Calculated properties

LaSc2InN in P4/mmm | DFT-HSE06 (remark: doubtful: the cell and its end members may not have kept one structure) | formation energy referenced to the Pm-3m phases of Sc3InN and La3InN: 161.4 meV atom⁻¹